crystal, system, theory, remark, stable charge with the Fermi level at the VBM of GaN [e], stable charge with the Fermi level at the CBM of GaN [e]
nitrogen vacancy with an added fluorine atom near the interface of Si3N4 deposited on the polar faces of GaN, 1.2 Å from the Ga-face GaN (0001) interface (interface 1) into the amorphous Si3N4, r2SCAN meta-GGA, one site in one model; shallow levels aren't counted, 2, 0.00
interstitial O near the interface of SiO2 on GaN(1-100), "0.5 Å into the amorphous SiO2 from interface 1, bonded to 2 Si at charge 0, bonded to 2 Si at charge -2", TASK, one site in one model; shallow levels aren't counted; the defect moves or rebonds away from this site, 0.00, -2
Si on Ga's site with added H near the interface of Al2O3 on GaN(0001), "0.9 Å into the GaN from interface 1, the Ga face, (0001), of GaN against Al2O3", r2SCAN meta-GGA, one site in one model; shallow levels aren't counted; the passivant doesn't stay bonded at the defect, 2, 0.00
O vacancy close to the GaN(0001)/Al2SiO5 interface, "3.0 Å into amorphous Al2SiO5 from interface 1 (Ga face, (0001), of GaN against Al2SiO5), site bonded to 1 Al + 1 Si", TASK, one site in one model; shallow levels aren't counted; includes a wider rearrangement of the stack; a lower structure may be missing, 2, 0.00